Calculated properties

formula	symmetry	functional	result
Ba4GaGe7	P-6m2	r2SCAN+D3(BJ)	DOS within ~0.4 eV of E$_{F}$ 0.503 states/eV per atom
BaMgPb	P4/nmm	GGA-PBEsol	DOS within ~0.4 eV of E$_{F}$ 0.297 states/eV per atom; polycrystalline shear modulus in the Voigt-Reuss-Hill approximation 19.72 GPa; VRH Young's modulus 48.81 GPa; C11 62.81 GPa; C12 12.89 GPa; C13 20.07 GPa